* α-AlF3, (11-20) surface, reaction Al* + 3 F* + 3 HCOOH(g) → Al vacancy + Al(HCOO)3(g) + 3 HF(g) at a top Al atom (originally bonded to 5 F), 1.39 nm² cell: rev-vdW-DF2//r2SCAN+rVV10 (remark: r2SCAN+rVV10 missed its lab check on which materials etch) ΔE_rxn per atom removed (overall reaction) 3.54 eV
* (10-10) facet of LaCl3, reaction La* + 3 Cl* + 3 CH3COOH(g) → La vacancy + La(CH3COO)3(g) + 3 HCl(g) at a top La atom (originally bonded to 8 Cl), 1.96 nm² cell: ωB97M-V//r2SCAN+rVV10 (remark: r2SCAN+rVV10 missed its lab check on which materials etch) ΔE_rxn per atom removed (overall reaction) 4.90 eV